r²SCAN gives GaInMgO$_{4}$ (space group R3m, No. 160) a shear modulus μ of 67 GPa and a Young modulus of 177 GPa.
r²SCAN+rVV10 predicts that InBi$_{2}$O$_{2}$SeSCl (space group I4mm, No. 107) has a shear modulus μ of 37 GPa and a Young modulus of 96.2 GPa.
r²SCAN+U+rVV10 predicts that Co$_{2}$LiCsSi$_{4}$O$_{10}$F$_{2}$ (space group C2/m, No. 12) has a shear modulus μ of 46 GPa and a Young modulus of 113 GPa.
GGA-PBEsol predicts that Fe$_{6}$Hf$_{3}$H$_{8}$ (space group I4$_{1}$/a, No. 88) has a shear modulus μ of 50 GPa and a Young modulus of 135 GPa.
r²SCAN gives Al$_{3}$Li$_{2}$AsS$_{4}$ (space group I$\bar{4}$m2, No. 119) a shear modulus μ of 28 GPa and a Young modulus of 72 GPa.
r²SCAN+rVV10 gives Sr2CdO2I2 (space group P21/c) a shear modulus μ of 20 GPa and a Young modulus of 53 GPa.
r²SCAN+U predicts that MnSrGe$_{2}$O$_{6}$ (space group C2/c, No. 15) has a shear modulus μ of 49 GPa and a Young modulus of 126 GPa.
r²SCAN predicts that Au$_{3}$PdV (space group Cm, No. 8) has a shear modulus μ of 52 GPa and a Young modulus of 140 GPa.
r²SCAN+rVV10 gives Pb2SbBr (space group R-3m) a shear modulus μ of 19 GPa and a Young modulus of 50 GPa.
r²SCAN gives CrFeN$_{2}$ (space group I$\bar{4}$2d, No. 122) a shear modulus μ of 61 GPa and a Young modulus of 166 GPa.
r²SCAN+U gives VMnSiO$_{4}$ (space group Pnma, No. 62) a shear modulus μ of 64 GPa and a Young modulus of 166 GPa.
r²SCAN+U gives V$_{6}$CrMg$_{6}$LiO$_{14}$ (space group R$\bar{3}$, No. 148) a shear modulus μ of 113 GPa and a Young modulus of 278 GPa.
r²SCAN gives Mn$_{5}$Nb$_{4}$Li$_{6}$H$_{30}$ (space group Imm2, No. 44) a shear modulus μ of 61 GPa and a Young modulus of 152 GPa.
r²SCAN predicts that RuHfCa$_{2}$O$_{6}$ (space group Cc, No. 9) has a shear modulus μ of 89 GPa and a Young modulus of 228 GPa.
r²SCAN+rVV10 predicts that Rb$_{3}$SbTe$_{4}$ (space group Pnma, No. 62) has a shear modulus μ of 7 GPa and a Young modulus of 17 GPa.
r²SCAN predicts that MgCa$_{2}$I$_{6}$ (space group P$\bar{3}$1m, No. 162) has a shear modulus μ of 12 GPa and a Young modulus of 32 GPa.
r²SCAN predicts that Cr$_{2}$NbC$_{2}$ (space group P$\bar{3}$m1, No. 164) has a shear modulus μ of 86 GPa and a Young modulus of 221 GPa.
GGA-PBEsol gives Pd$_{6}$Ni$_{2}$Te (space group C2/m, No. 12) a shear modulus μ of 41 GPa and a Young modulus of 114 GPa.
r²SCAN predicts that full-Heusler TiFe$_{2}$Si has a shear modulus μ of 171 GPa and a Young modulus of 419 GPa.
r²SCAN gives AuCoMn$_{4}$ (space group P4$_{2}$/mmc, No. 131) a shear modulus μ of 60 GPa and a Young modulus of 153 GPa.
r²SCAN gives Nb$_{5}$ZrC$_{6}$ (space group C2/m, No. 12) a shear modulus μ of 206 GPa and a Young modulus of 502 GPa.
r²SCAN gives Fe2P-type Pt$_{2}$Ge (space group P$\bar{6}$2m, No. 189) a shear modulus μ of 33 GPa and a Young modulus of 94 GPa.
r²SCAN predicts that Cu$_{3}$NiCo (space group R3m, No. 160) has a shear modulus μ of 69 GPa and a Young modulus of 184 GPa.
r²SCAN gives Pt$_{5}$NiCo$_{3}$ (space group I4mm, No. 107) a shear modulus μ of 101 GPa and a Young modulus of 265 GPa.
r²SCAN predicts that Fe$_{4}$MnN$_{5}$ (space group I$\bar{4}$, No. 82) has a shear modulus μ of 56 GPa and a Young modulus of 150 GPa.
r²SCAN predicts that BeNi$_{4}$Si$_{7}$ (space group P$\bar{4}$3m, No. 215) has a shear modulus μ of 79 GPa and a Young modulus of 205 GPa.
GGA-PBEsol predicts that Pd$_{2}$CoTi (space group P4/mmm, No. 123) has a shear modulus μ of 111 GPa and a Young modulus of 283 GPa.
r²SCAN predicts that WMo4TcC6 (space group P-62m) has a shear modulus μ of 272 GPa and a Young modulus of 657 GPa.
r²SCAN+U gives AlGaInFeO$_{6}$ (space group P3m1, No. 156) a shear modulus μ of 81 GPa and a Young modulus of 216 GPa.
r²SCAN gives Zn$_{3}$Ir$_{4}$RhMg$_{2}$Y$_{2}$ (space group Pm, No. 6) a shear modulus μ of 58 GPa and a Young modulus of 154 GPa.
r²SCAN+U+rVV10 gives ZnFeOCl3 (space group P21/c) a shear modulus μ of 8 GPa and a Young modulus of 21 GPa.
GGA-PBEsol gives SrCaFe2As3P (space group Pm) a shear modulus μ of 49 GPa and a Young modulus of 122 GPa.